Calculations on an ultrathin sheet of trigonal TiSSe (P3m1) (3 layers) with PBE+D3(BJ) yield a ⟨dNN⟩ of 2.451 angstrom, a separation of the outermost nuclei along the surface normal of 14.56 angstrom and an average interlayer spacing of 5.779 angstrom.
Calculations on Pt6Si3Ge (C2/m) with RPBE (remark: doubtful: it includes the strain energy of another functional's geometry) yield an enthalpy of mixing ΔH_mix from the Cmcm end members Pt3Ge2 and Pt3Si2 of -3.506 meV per atom.
Calculations on tetragonal Li-La-Ag compound LiLaAg2 (P4/mmm) with PBEsol yield a ρ_calc of 6.742 g/cm3, a ⟨dNN⟩ of 3.076 angstrom, an average bond length from Li to its 8 closest atoms of 3.076 angstrom and an average bond length from La to its 8 closest atoms of 3.076 angstrom.
Calculations on InGa3AlP4As (Cm) with PBEsol (remark: doubtful) yield a me* of 0.31 m₀.
Calculations on the (100) surface of theta-Al2O3 (C2/m) (5.8 Å film) with LDA yield an IP of 7.31 eV.
Calculations on tetragonal VNb2CN2 (I4/mmm) with r2SCAN yield an electronic DOS in a window of about ±0.2 eV centered on the Fermi energy of 0.497 states/eV per atom.
Calculations on the (010) facet of orthorhombic CoCuSi2 (cobalt copper silicide) (Pmc2_1) (16.9 Å film) with PBEsol yield a ⟨dNN⟩ of 2.281 angstrom, a film thickness (nucleus to nucleus) of 15.66 angstrom and a minimum distance between any two atoms of 2.233 angstrom.
With PBEsol, we obtain for the (100) facet of monoclinic PdPtS2 (palladium platinum sulfide) (P2/m) (15.3 Å film) an IP of 5.46 eV.